Calculated properties

With DFT-LDA, we obtain for SnNbTi2 (No. 225) a formation energy of -0.33 eV/atom.
With MACE-MPA-0 (machine-learned potential), we obtain for Sr3SeTe2 (No. 164) a formation energy of -1.86 eV/atom.
Calculations on V2H (No. 141) with PET-MAD-S 1.6 (machine-learned potential) yield a formation energy of -0.16 eV/atom.
With vdW-DF-cx, we obtain for NiNbGe (No. 139) (remark: doubtful: it includes the strain energy of another functional's geometry) a formation energy of -0.46 eV/atom.
With hybrid DFT (HSE06), we obtain for PbLi2GeTe3Se (No. 8) a formation energy of -0.62 eV/atom.
Calculations on Al2GaInP4 (No. 38) with DFT (PBEsol) yield a formation energy of -0.43 eV/atom.
Calculations on TlBiF4 (P4/mmm) with SCAN yield a formation energy of -2.27 eV/atom.
With rSCAN, we obtain for Ga3CuSr (No. 107) (remark: doubtful: the cell isn't fully relaxed) a formation energy of -0.42 eV/atom.
With DFT (PBEsol), we obtain for GaAgBaGe2 (No. 119) a formation energy of -0.41 eV/atom.
With MACE-MPA-0 (machine-learned potential), we obtain for Cu2AgAsO4 (No. 121) (remark: doubtful: it relaxed to a cell whose proportions differ from the given one's by over 8%) a formation energy of -0.77 eV/atom.
Calculations on ordered Sn0.5Si0.25Ge0.25 (No. 44) with hybrid DFT (HSE06) yield a formation energy of 0.09 eV/atom.
Calculations on GaLuSe2 (No. 6) with MACE-MPA-0 (machine-learned potential) (remark: doubtful) yield a formation energy of -1.19 eV/atom.
Calculations on Hf3TaAs (Pm-3m) with hybrid DFT (HSE06) yield a formation energy of 0.30 eV/atom.
With WC, we obtain for Al6GaCuLa2 (No. 99) a formation energy of -0.47 eV/atom.
With hybrid DFT (HSE06), we obtain for In4PNSb2 (No. 38) a formation energy of 0.07 eV/atom.
With hybrid DFT (HSE06), we obtain for Ba3O2Te (No. 164) a formation energy of -2.23 eV/atom.
Calculations on SrAu2Al3 (P6/mmm) with DFT (r2SCAN) yield a formation energy of -0.59 eV/atom.
Calculations on Sr4MgZnAl2In4 (P1) with hybrid DFT (HSE06) yield a formation energy of -0.39 eV/atom.
With MS1, we obtain for ordered MgS0.2Te0.8 (No. 160) (remark: doubtful: it includes the strain energy of another functional's geometry) a formation energy of -1.04 eV/atom.
Calculations on AgPdLaCa (No. 38) with DFT (r2SCAN) yield a formation energy of -0.55 eV/atom.
With TM, we obtain for Al4PdRu3 (No. 47) (remark: doubtful: it includes the strain energy of another functional's geometry) a formation energy of -0.77 eV/atom.
With hybrid DFT (HSE06), we obtain for Zn3MgTe2SSe (No. 38) a formation energy of -0.86 eV/atom.
Calculations on ZrPdAgSn (F-43m) with DFT (PBEsol) yield a formation energy of -0.46 eV/atom.
Calculations on Zn5CdMgO7 (No. 160) with MACE-MPA-0 (machine-learned potential) yield a formation energy of -1.66 eV/atom.